Simulation summary

Within PBE0-D3(BJ)//ωB97X-D3(BJ), the gas-phase dissociative ionization e⁻ + Mo(MeCp)(CO)(NO) → Mo(MeCp)(CO)⁺ + NO + 2 e⁻ (remark: not checked against measurements) is found to have a thermochemical threshold energy at 0 K of 9.59 eV. Within B2GP-PLYP-D3(BJ)//ωB97X-D3(BJ), the gas-phase dissociative electron attachment e⁻ + BMe2(OiPr) → BMe2⁻ + OiPr (remark: not checked against measurements) is found to have a thermochemical threshold energy at 0 K of 5.93 eV. Within r²SCAN-D4//ωB97X-D3(BJ), the gas-phase electron-impact dissociative ionization MoH2Cl3 + e⁻ → Cl⁺ + MoH2Cl2 + 2e⁻ (remark: not checked against measurements) is found to have a thermochemical threshold energy at 0 K of 16.41 eV. the dipolar dissociation (DD) channel e⁻ + Si(SiH3)F → [SiH3]⁻ + [SiF]⁺ + e⁻ (gas phase) was studied in PBE0-D3(BJ)//ωB97X-D3(BJ) (remark: not checked against measurements), where its thermochemical threshold energy at 0 K equals 8.55 eV. Within ωB97M-V//ωB97X-D3(BJ), dissociative electron attachment to gas-phase RhOCl2 yielding Cl⁻ and RhOCl (remark: not checked against measurements) is found to have a thermochemical threshold energy at 0 K of -0.94 eV. Within CCSD(T)//ωB97X-D3(BJ), the gas-phase dissociative electron attachment e⁻ + VO(OMe)2 → V(OMe)2 + O⁻ (remark: not checked against measurements; some of this molecule's thresholds have a large triples correction) is found to have a thermochemical threshold energy at 0 K of 4.88 eV. dissociative electron ionisation of an isolated Mo(C2H4)(CO) molecule into Mo(CO)⁺, neutral C2H4 and 2 outgoing electrons was studied in CCSD(T)//ωB97X-D3(BJ) (remark: not checked against measurements; a ground state's spin is unsure), where its thermochemical threshold energy at 0 K equals 7.82 eV. the gas-phase dissociative electron attachment e⁻ + InCpMe → InMe⁻ + Cp was studied in r²SCAN-D4//ωB97X-D3(BJ) (remark: not checked against measurements), where its thermochemical threshold energy at 0 K equals 0.98 eV. the gas-phase dissociative electron attachment e⁻ + In(SiMe3)Cl2 → InCl2 + SiMe3⁻ was studied in r²SCAN-D4//ωB97X-D3(BJ) (remark: not checked against measurements), where its thermochemical threshold energy at 0 K equals 1.95 eV. the gas-phase dissociative ionization e⁻ + ZrCpH3 → ZrCpH2 + H⁺ + 2 e⁻ was studied in ωB97M-V//ωB97X-D3(BJ) (remark: not checked against measurements), where its thermochemical threshold energy at 0 K equals 16.54 eV. dissociative ionization of gas-phase PbOF2 by electron impact to give PbF2⁺ + O + 2e⁻ was studied in CCSD(T)//ωB97X-D3(BJ) (remark: not checked against measurements), where its thermochemical threshold energy at 0 K equals 12.17 eV. Within CCSD(T)//ωB97X-D3(BJ), the gas-phase electron-impact dissociative ionization CrOBr2 + e⁻ → O⁺ + CrBr2 + 2e⁻ (remark: not checked against measurements; a large triples correction; spin-contaminated) is found to have a thermochemical threshold energy at 0 K of 18.49 eV. the gas-phase dissociative ionization e⁻ + SnEt4 → SnEt3⁺ + C2H5 + 2 e⁻ was studied in B2GP-PLYP-D3(BJ)//ωB97X-D3(BJ) (remark: not checked against measurements), where its thermochemical threshold energy at 0 K equals 8.81 eV. dissociative electron attachment to gas-phase CHFCl yielding F⁻ and CHCl was studied in PBE0-D3(BJ)//ωB97X-D3(BJ) (remark: not checked against measurements; a ground state's spin is unsure), where its thermochemical threshold energy at 0 K equals 1.83 eV. the gas-phase ion-pair dissociation e⁻ + GaHF2 → GaHF⁺ + F⁻ + e⁻ was studied in r²SCAN-D4//ωB97X-D3(BJ) (remark: not checked against measurements), where its thermochemical threshold energy at 0 K equals 10.16 eV. Within CCSD(T)//ωB97X-D3(BJ), the gas-phase electron-impact dissociative ionization CHCl + e⁻ → Cl⁺ + CH + 2e⁻ (remark: a ground state's spin is unsure; spin-contaminated) is found to have a thermochemical threshold energy at 0 K of 16.84 eV. the gas-phase dissociative electron attachment e⁻ + RhF2(OH) → RhF2⁻ + OH was studied in PBE0-D3(BJ)//ωB97X-D3(BJ) (remark: not checked against measurements), where its thermochemical threshold energy at 0 K equals -0.44 eV. Within r²SCAN-D4//ωB97X-D3(BJ), the gas-phase dissociative electron attachment e⁻ + SiH3(NHtBu) → SiH3⁻ + NHtBu (remark: not checked against measurements) is found to have a thermochemical threshold energy at 0 K of 2.50 eV. Within PBE0-D3(BJ)//ωB97X-D3(BJ), the gas-phase dissociative ionization e⁻ + Ru(C2H4)(CO) → Ru(CO) + C2H4⁺ + 2 e⁻ (remark: not checked against measurements; a ground state's spin is unsure) is found to have a thermochemical threshold energy at 0 K of 11.70 eV. the electron-attachment-induced fragmentation of vapor-phase SiCl2(OH)2 into SiCl(OH)2⁻ and neutral Cl was studied in B2GP-PLYP-D3(BJ)//ωB97X-D3(BJ) (remark: not checked against measurements), where its thermochemical threshold energy at 0 K equals 2.89 eV. Within B2GP-PLYP-D3(BJ)//ωB97X-D3(BJ), the gas-phase dissociative ionization e⁻ + PhCOOH → C7H5O2 (SMILES [O]C(=O)c1ccccc1) + H⁺ + 2 e⁻ (parent molecule: benzoic acid) (remark: this method's mean absolute error is over its lab check's limit) is found to have a thermochemical threshold energy at 0 K of 18.10 eV. Within r²SCAN-D4//ωB97X-D3(BJ), the gas-phase dissociative ionization e⁻ + Mo(EtCp)(CO)2(NO) → Mo(EtCp)(CO)2 + NO⁺ + 2 e⁻ (remark: not checked against measurements) is found to have a thermochemical threshold energy at 0 K of 13.36 eV. Within r²SCAN-D4//ωB97X-D3(BJ), the gas-phase dissociative electron attachment e⁻ + SiH3(CH2SiMe3) → SiH3 + CH2SiMe3⁻ (remark: not checked against measurements) is found to have a thermochemical threshold energy at 0 K of 2.75 eV. Within B2GP-PLYP-D3(BJ)//ωB97X-D3(BJ), the gas-phase ion-pair formation e⁻ + SiF3(NEt2) → SiF2(NEt2)⁺ + F⁻ + e⁻ (remark: not checked against measurements) is found to have a thermochemical threshold energy at 0 K of 10.45 eV.